rhombohedral YGaSe₃ (space group R3m); r2SCAN+rVV10; density ρ: 4.99 g/cm³; energy above the convex hull of competing phases: 62 meV atom⁻¹; atomisation energy per atom: 4.48 eV/atom
monoclinic Na₂AgSb₂ (space group C2/m); the Boltzmann equation for a metal (on r2SCAN's electron-phonon coupling, with PBEsol's spin-orbit correction); electron mean free path λ at room temperature (r2SCAN, with any SOC correction): 7.1 nm; r2SCAN electron-phonon resistivity at room temperature, SOC-corrected where applicable: 46.60 uOhm cm; r2SCAN resistivity of a square wire of width 8 nm at room temperature, including any spin-orbit correction: 51.8 uOhm cm; electron Drude lifetime τD at room temperature from r2SCAN, with spin–orbit correction if any: 12.5 fs; ratio of the largest to the smallest principal resistivity: 3.09; lowest principal resistivity ρ_min at room temperature (phonon scattering only): 31.43 uOhm cm